Computed values

According to r2SCAN meta-GGA, Zr4MgN5 (No. 12) has a transparency bandwidth above the lowest plasmon energy of 0.29 eV, a hyperbolic bandwidth of 0.00 eV, a C* (CIE L*C*h) of 72, a lightness L* of 84.6, a red–green coordinate a* of -6 and a b* of 72.

At the isotropic Eliashberg theory in r²SCAN level, Ga3PdLa2 (No. 26) (spin-orbit: if heavy) shows an isotropic Eliashberg T_c (r2SCAN, SOC-corrected where applicable) of 3.2 K.

According to r2SCAN meta-GGA, monazite TbPO4 has a density ρ of 6.16 g/cm³ and a formation energy ΔE_cp relative to the most competing phases of 29 meV atom⁻¹.

According to r²SCAN+rVV10, In2AgSe4 (No. 82) has a density ρ of 5.68 g/cm³, a formation energy ΔE_cp relative to the most competing phases of 93 meV atom⁻¹, a cohesive energy of 3.19 eV atom⁻¹ and a D(E_F) of 0.78 per eV per atom.